Q: What does r2SCAN give for Ti3Pt2Zn in P-3m1?
A: The shear modulus of elasticity is 44 GPa and the Young modulus is 121 GPa.

Task: estimate the r2SCAN+rVV10 result for TlBaAg2Te4 in I4mm.
Answer: shear modulus of elasticity 17 GPa and Young modulus 44 GPa

Task: estimate the r2SCAN+U result for MnTi2F9 in P-3m1.
Answer: shear modulus of elasticity 32 GPa and Young modulus 84 GPa

Task: estimate the r2SCAN result for Li3Ca2SbO6 in Fddd.
Answer: shear modulus of elasticity 40 GPa and Young modulus 103 GPa

Q: What does r2SCAN+rVV10 give for MgHg4Se5 in I-4m2?
A: The shear modulus of elasticity is 13 GPa and the Young modulus is 36 GPa.

Q: What does r2SCAN+rVV10 give for HfAsH in P-6m2?
A: The shear modulus of elasticity is 115 GPa and the Young modulus is 274 GPa.

Task: estimate the r2SCAN result for Hf2Te in P6_3/mmc.
Answer: shear modulus of elasticity 66 GPa and Young modulus 165 GPa

Q: What does r2SCAN+U give for CaFe2O4 in Fd-3m?
A: The shear modulus of elasticity is 39 GPa and the Young modulus is 108 GPa.

Q: What does r2SCAN+rVV10 give for CaNi3 in R-3m?
A: The shear modulus of elasticity is 56 GPa and the Young modulus is 146 GPa.

Q: What does r2SCAN give for Ni2PtGa in P4/mmm?
A: The shear modulus of elasticity is 91 GPa and the Young modulus is 239 GPa.

Task: estimate the r2SCAN result for Zn2Ge2As3P in C2.
Answer: shear modulus of elasticity 47 GPa and Young modulus 115 GPa

Task: estimate the PBEsol result for Y2BeO4 in Pnma.
Answer: shear modulus of elasticity 62 GPa and Young modulus 158 GPa

Q: What does PBEsol give for ErCu2In in Fm-3m?
A: The shear modulus of elasticity is 47 GPa and the Young modulus is 121 GPa.

Task: estimate the r2SCAN result for Cd3SiO5 in P4/nmm.
Answer: shear modulus of elasticity 45 GPa and Young modulus 121 GPa

Task: estimate the r2SCAN result for ZrRh6Ge4 in P-6m2.
Answer: shear modulus of elasticity 77 GPa and Young modulus 205 GPa

Q: What does r2SCAN give for Sc6Al2C in Fm-3m?
A: The shear modulus of elasticity is 57 GPa and the Young modulus is 138 GPa.